[LAK on r²SCAN geometries] amorphous InGaZnO4 of low density (4.75 g/cm³), O atom (bonded to 1 In and 2 Ga at 1.81 to 2.22 Å), defect-free, quenched sample 2 (remark: such values missed their lab check; a learned potential made the glass): C_Q(¹⁷O) = 5.02 MHz
[LAK on r²SCAN geometries] amorphous indium zinc oxide with an atomic In:Zn ratio of 5:1, O atom (bonded to 3 In and 1 Zn at 2.07 to 2.42 Å), sample 1, generated by quenching, no defect introduced (remark: such values missed their lab check; a learned potential made the glass): C_Q(¹⁷O) = 3.36 MHz
[HSE06 on r²SCAN geometries] amorphous In-Ga oxide (In:Ga = 1:1), O atom (bonded to 2 In and 1 Ga at 1.88 to 2.16 Å), defect-free, quenched sample 2 (remark: such values missed their lab check; a learned potential made the glass): C_Q(¹⁷O) = 4.18 MHz
[r²SCAN] amorphous In-Ga-Zn oxide (In:Ga:Zn = 4:2:3), O atom (bonded to 1 Ga and 2 Zn; 3.69 Å from the defect) at interstitial H (charge -1; as a hydroxyl; nearest metals Zn at 2.4 Å, Zn at 2.4 Å, Ga at 2.5 Å, Zn at 2.6 Å and Ga at 2.8 Å) (remark: such values missed their lab check; a learned potential made the glass; it may ionize in a larger cell; metals trap two of the electrons, and in HSE06 such forms are almost never as stable as charge +1): C_Q(¹⁷O) = 3.96 MHz, quadrupolar asymmetry parameter η_Q = 0.34
[LAK on r²SCAN geometries] amorphous In-Ga oxide (In:Ga = 3:1), O atom (bonded to 3 In and 1 Ga; 2.96 Å from the defect) at an O vacancy (charge +2; the missing O was bonded to 3 In; nearest metals In at 2.3 Å, In at 2.5 Å, In at 2.6 Å, In at 2.6 Å and Ga at 3.5 Å) (remark: such values missed their lab check; a learned potential made the glass): C_Q(¹⁷O) = -2.15 MHz
[HSE06 on r²SCAN geometries] amorphous oxide with a metal composition of In:Ga:Zn = 4:1:1, O atom (bonded to 2 In and 1 Ga; to 3 In and 1 Ga without the defect; 3.66 Å from the defect) at interstitial H (charge -1; as H on metal; nearest metals In at 1.9 Å, In at 2.1 Å, In at 2.9 Å, In at 3.0 Å and Zn at 3.4 Å) (remark: such values missed their lab check; a learned potential made the glass; usually not the lowest form at this charge; the sign means little, as η is near 1): C_Q(¹⁷O) = 3.77 MHz
[HSE06 on r²SCAN geometries] amorphous In-Ga-Zn oxide (In:Ga:Zn = 3:1:2), O atom (bonded to 1 In, 1 Ga and 1 Zn; 3.56 Å from the defect) at interstitial H (charge +1; as a hydroxyl; nearest metals In at 2.6 Å, In at 2.7 Å, In at 2.7 Å, Zn at 2.9 Å and Ga at 3.0 Å) (remark: such values missed their lab check; a learned potential made the glass; the structure isn't a minimum in HSE06): C_Q(¹⁷O) = 4.14 MHz
[r²SCAN] amorphous oxide with a metal composition of In:Ga:Zn = 2:1:1, O atom (bonded to 3 In; 3.93 Å from the defect) at an O vacancy holding two H (charge +2; as one H on metal and a hydroxyl; the missing O was bonded to 4 In; nearest metals In at 2.0 Å, In at 2.3 Å, In at 2.4 Å, In at 2.7 Å and In at 3.6 Å) (remark: such values missed their lab check; a learned potential made the glass): C_Q(¹⁷O) = -5.16 MHz, quadrupolar asymmetry parameter η_Q = 0.81
[LAK on r²SCAN geometries] non-crystalline Ga2O3, O atom (bonded to 3 Ga; 2.84 Å from the defect) at interstitial H (charge -1; as a hydroxyl; nearest metals Ga at 2.2 Å, Ga at 2.7 Å, Ga at 3.0 Å, Ga at 3.2 Å and Ga at 3.3 Å) (remark: such values missed their lab check; a learned potential made the glass; metals trap two of the electrons, and in HSE06 such forms are almost never as stable as charge +1; includes a lasting rearrangement of the glass): C_Q(¹⁷O) = 5.66 MHz
[HSE06 on r²SCAN geometries] amorphous indium zinc oxide with an atomic In:Zn ratio of 1:3, O atom (bonded to 2 In and 2 Zn; 2.57 Å from the defect) at interstitial H (charge -1; as H on metal; nearest metals In at 2.0 Å, In at 2.1 Å, Zn at 2.4 Å, Zn at 2.6 Å and Zn at 2.7 Å) (remark: such values missed their lab check; a learned potential made the glass; usually not the lowest form at this charge): C_Q(¹⁷O) = 3.80 MHz
[LAK on r²SCAN geometries] amorphous In-Ga-Zn oxide (In:Ga:Zn = 5:1:3), O atom (neighbours Ga at 1.85 Å (which has 4 O), Zn at 1.97 Å (4 O), In at 2.11 Å (5 O), Zn at 2.46 Å (3 O); 3.19 Å from the defect) at an O vacancy (charge 0; the missing O was bonded to 2 In and 2 Zn; nearest metals Zn at 1.7 Å, Zn at 1.8 Å, In at 2.4 Å, In at 2.7 Å and Zn at 2.7 Å) (remark: such values missed their lab check; a learned potential made the glass): C_Q(¹⁷O) = 4.11 MHz, quadrupolar asymmetry parameter η_Q = 0.23